Task: estimate the RPBE result for interstitial H at the (113) twin boundary in C54 TiSi2 (one solute atom per 0.72 nm², with a the shortest axis and c the longest) (remark: not checked against measurements).
Answer: segregation energy from an interstitial site in bulk TiSi2 (negative if bound) (most stable site) -0.57 eV

Q: What does RPBE give for interstitial F at the coincidence interface of C54 TiSi2(001) with Si-terminated 3C-SiC(111) (1 solute atom/0.59 nm², supercell matching 3:7 surface cells, rotation θ = 10.7°, ε(SiC) = 1.6%, 1%, with a < b < c) (remark: not checked against measurements; an idealized interface, with no sites tried inside the SiC)?
A: The segregation energy from an interstitial site in bulk TiSi2 (negative if bound) (most stable site) is -2.10 eV.